Computed values

DFT-r2SCAN predicts that the (0001) surface of La2Rh3Ir (space group R-3m) (ending in half a plane of Ir over La) has a WF of 3.0 eV.
DFT-r2SCAN gives the (001) Hf<sub>3</sub>B<sub>4</sub> surface (space group No. 71) (outermost layer Hf, subsurface B) an average surface stress (f<sub>xx</sub> + f<sub>yy</sub>)/2 (positive in tension) of 4.7 N/m.
DFT-HSE06 predicts that the (001) alpha-AlBaF<sub>5</sub> surface (outermost layer 2 F, subsurface Ba, from the bulk band edges) has an electron affinity of -1.2 eV.
DFT-r2SCAN gives a random alloy of Ba5Nb2.5Ta1.5O15 (space group P-3m1) an atomic volume of 14 Å³ per atom.
r2SCAN with HSE06 band edges gives an interstitial copper atom in PdSe (space group No. 135) (under the most favorable growth conditions for the defect) a charge-state +1 formation energy (E<sub>F</sub> at the VB maximum) of -0.42 eV and a charge-state 0 formation energy (E<sub>F</sub> at the VB maximum) of 0.48 eV.
r2SCAN+rVV10 with HSE06 band edges gives a molybdenum vacancy defect in ordered W<sub>0.5</sub>Mo<sub>0.5</sub>Se<sub>2</sub> (space group No. 164) (under the most favorable growth conditions for the defect) (remark: further charges may be stable) a formation energy (E<sub>F</sub> = E<sub>g</sub>/2) of 3.31 eV.
r2SCAN with HSE06 band edges gives a silicon vacancy defect in SnCd<sub>2</sub>SiP<sub>4</sub> (space group No. 82) an ε(+2/+1) − E<sub>v</sub> of 0.16 eV, an E<sub>c</sub> − ε(+2/+1) of 1.79 eV, an ε(+1/0) − E<sub>v</sub> of 0.47 eV, an E<sub>c</sub> − ε(+1/0) of 1.49 eV, an ε(0/-1) − E<sub>v</sub> of 1.73 eV and an E<sub>c</sub> − ε(0/-1) of 0.23 eV.
DFT-HSE06 predicts that a random mixed crystal of Sc<sub>0.25</sub>In<sub>0.75</sub>NbO<sub>4</sub> (space group No. 13) has an E<sub>g</sub> to the CB edge at the BZ-boundary k-point (0, 0.5, 0) of 4.91 eV, a conduction band edge near k = (0.04, 0.5, −0.13) relative to the VBM of 4.92 eV, a conduction band edge near k = (0.23, 0, −0.4) relative to the VBM of 5.02 eV, a conduction band edge near k = (0.07, 0, −0.35) relative to the VBM of 5.05 eV, a conduction band edge near k = (0, 0.5, 0.33) relative to the VBM of 5.07 eV and an E<sub>g</sub> to the CB edge at Γ of 5.10 eV.
r2SCAN with HSE06 band edges predicts that S vacancy in Cu2S (space group P43212) (in the growth that favours it most) has a formation energy (E<sub>F</sub> = E<sub>g</sub>/2) of 1.23 eV.
DFT-HSE06 predicts that the (100) surface of Zn5SeS4 (space group I-4m2) (ending in Zn5SeS4 over Zn5SeS4, from the bulk band edges) has an electron affinity of 3.5 eV.
r2SCAN+rVV10 predicts that the (001) surface of KMnAs (space group P4/nmm) (ending in K over As) (remark: The ionisation energy lies outside the usual range, so it may be wrong) has a surface energy γ of 0.2 J m-2.
r2SCAN with HSE06 band edges gives a beryllium vacancy defect in chalcopyrite BeSiN<sub>2</sub> (space group No. 122) an ε(-1/-2) − E<sub>v</sub> of 2.68 eV and an E<sub>c</sub> − ε(-1/-2) of 2.19 eV.